{"formula": "vacancy-compensated Ge-doped zinc-blende GaN (Ge on 18.8% and vacancies on 6.25% of cation sites)", "case": "fully relaxed Ga₃₆Ge₉N₄₈ supercell, one special quasi-random structure", "xc": "r2SCAN+rVV10", "average effective coordination number of Ga": 3.9, "average first-shell bond length of Ga [Å]": 1.938, "average effective coordination number of Ge": 3.8, "average first-shell bond length of Ge [Å]": 1.862, "average effective coordination number of N": 3.7, "average first-shell bond length of N [Å]": 1.921}
{"formula": "Si-I", "case": "substitutional Tc (TcSi), energetically preferred configuration in each charge state", "xc": "HSE06", "change in defect formation energy at -1.5% volumetric strain under hydrostatic deformation, charge state 0 [meV]": 10, "change in defect formation energy at +1.5% volumetric strain under hydrostatic deformation, charge state 0 [meV]": -10, "strain-induced change in formation energy of the defect in charge state 0, most favourable orientation, (001) biaxial strain of -2% [meV]": -39, "strain-induced change in formation energy of the defect in charge state 0, most favourable orientation, (001) biaxial strain of +2% [meV]": -50, "ΔE_form (-1% strain, uniaxial stress ∥ [110], q = 0, most stable orientation) [meV]": -7, "ΔE_form (+1% strain, uniaxial stress ∥ [110], q = 0, most stable orientation) [meV]": -10}